Formula & System & Theory & Remark & Vacuum-referenced highest occupied eigenvalue of the slab prior to the step [eV] & LUMO level of the slab before the etch step (E_vac = 0) [eV] & Slab HOMO energy vs. vacuum after reaction, with any gas-phase product removed [eV] & Vacuum-aligned lowest unoccupied level of the product slab, free of gaseous products [eV] \\
\hline
hydrogen-passivated Ge(100)-2×1 surface with one hydrogen atom on each dimer atom & etch step (*Ge)2GeI2 → the surface without it + GeI2(g) (GeI2 leaving; once the site has reacted with 1 HI), simulation box with 1.28 nm² in-plane area & r2SCAN+rVV10 & its k-points omit Γ, so the gap may be too wide & -5.18 & -3.69 & -5.07 & -4.61 \\